Simulation summary

At the HISS level, a carbon-for-oxygen substitution (C_O) in hexagonal La2O3 (net spin 0 μB at charge +6 and 1 μB at charge +5, in a metastable form at charge +6) (remark: one charge is never the lowest (negative U); an unsure charge correction; the host also self-traps holes; such barriers missed their lab check, and real ones can be far lower) shows a classical capture barrier from the configuration-coordinate curves (hole capture at charge +5) of 0.12 eV and a Marcus capture barrier (hole capture at charge +5) of 0.22 eV.
According to DD-r2SCAN, a calcium-for-gallium substitution (Ca_Ga) in monoclinic Ga2O3 (on the Ga site with 6 O neighbours at a mean 2.00 Å, net spin 2 μB at charge +1 and 1 μB at charge 0, in a metastable form at charge 0) (remark: the carrier changes its orbital on the way; the host also self-traps holes; from an extrapolated curve; such barriers missed their lab check, and real ones can be far lower) has a classical capture barrier from the configuration-coordinate curves (hole capture at charge 0) of 0.00 eV.
According to hybrid DFT (HSE06), a tin–iron defect pair (Sn_Ga–Fe_Ga) in wurtzite GaN [P6_3mc] (net spin 5 μB at charge +1 and 4 μB at charge 0, in a metastable form at charge 0) (remark: such barriers missed their lab check, and real ones can be far lower) has a classical capture barrier from the configuration-coordinate curves (electron capture at charge +1) of 0.10 eV, a Marcus capture barrier (electron capture at charge +1) of 0.08 eV, a classical capture barrier from the configuration-coordinate curves (hole capture at charge 0) of 1.31 eV and a Marcus capture barrier (hole capture at charge 0) of 1.36 eV.
According to DFT (r2SCAN), the nitrogen interstitial (N_i) in HfZrO4 [Pc] (net spin 0 μB at charge +5 and 1 μB at charge +4, in a metastable form at charge +4) (remark: a lower electronic state was found; one charge is never the lowest (negative U); an unsure charge correction; one vibration describes it poorly; one charge would lose its carrier to a band; a lower structure may be missing; from an extrapolated curve; such barriers missed their lab check, and real ones can be far lower) has a classical capture barrier from the configuration-coordinate curves (electron capture at charge +5) of 0.00 eV.
According to HISS, Pd on Zr's site in monoclinic ZrO2 [P21/c] (net spin 1 μB at charge -1 and 0 μB at charge -2, in a metastable form at charge -1) (remark: the carrier changes its orbital on the way; from an extrapolated curve; such barriers missed their lab check, and real ones can be far lower) has a classical capture barrier from the configuration-coordinate curves (electron capture at charge -1) of 0.84 eV.
At the DFT (r2SCAN) level, a chlorine–carbon defect pair (Cl_C–C_Si) in 4H-SiC [P6_3mc] (on the hexagonal site of C and the quasi-cubic site of Si, net spin 1 μB at charge 0 and 0 μB at charge -1) (remark: the same atoms are lower as another defect; depends on the cell's size; from an extrapolated curve; such barriers missed their lab check, and real ones can be far lower) shows a classical capture barrier from the configuration-coordinate curves (hole capture at charge -1) of 2.12 eV.
At the hybrid DFT (HSE06) level, Na on In's site in zinc-blende InP [F-43m] (net spin 0 μB at charge 0 and 1 μB at charge -1) (remark: the spin is unsure; one vibration describes it poorly; from an extrapolated curve; such barriers missed their lab check, and real ones can be far lower) shows a classical capture barrier from the configuration-coordinate curves (hole capture at charge -1) of 0.45 eV.
At the hybrid DFT (HSE06) level, a vacancy–tungsten defect pair (V_O–W_Hf) in monoclinic HfO2 [P2_1/c] (on the O site with 3 Hf neighbours at a mean 2.08 Å, net spin 2 μB at charge +2 and 1 μB at charge +1, in a metastable form at charge +2 and +1) (remark: the host also self-traps holes; such barriers missed their lab check, and real ones can be far lower) shows a classical capture barrier from the configuration-coordinate curves (hole capture at charge +1) of 1.44 eV and a Marcus capture barrier (hole capture at charge +1) of 1.46 eV.
At the HISS level, a vacancy–carbon defect pair (V_O–C_Al) in alpha-Al2O3 [R-3c] (net spin 0 μB at charge +3 and 1 μB at charge +2, in a metastable form at charge +2) (remark: it has rearranged away from the named sites; one charge is never the lowest (negative U); an unsure charge correction; from an extrapolated curve; such barriers missed their lab check, and real ones can be far lower) shows a classical capture barrier from the configuration-coordinate curves (electron capture at charge +3) of 1.28 eV.
At the HISS level, the tungsten interstitial (W_i) in cubic GaAs (net spin 2 μB at charge +2 and 1 μB at charge +1) (remark: from an extrapolated curve; such barriers missed their lab check, and real ones can be far lower) shows a classical capture barrier from the configuration-coordinate curves (electron capture at charge +2) of 1.02 eV and a classical capture barrier from the configuration-coordinate curves (hole capture at charge +1) of 0.35 eV.
At the DD-r2SCAN level, an iron-for-titanium substitution (Fe_Ti) in anatase (TiO2) (net spin 4 μB at charge 0 and 5 μB at charge -1) (remark: such barriers missed their lab check, and real ones can be far lower) shows a classical capture barrier from the configuration-coordinate curves (electron capture at charge 0) of 0.52 eV and a Marcus capture barrier (electron capture at charge 0) of 0.59 eV.
At the DD-r2SCAN level, a copper–carbon defect pair (Cu_i–C_O) in quartz (SiO2) [P3_221] (net spin 1 μB at charge -2 and 0 μB at charge -3, in a metastable form at charge -2) (remark: one charge is never the lowest (negative U); an unsure charge correction; such barriers missed their lab check, and real ones can be far lower) shows a classical capture barrier from the configuration-coordinate curves (electron capture at charge -2) of 0.52 eV and a Marcus capture barrier (electron capture at charge -2) of 0.53 eV.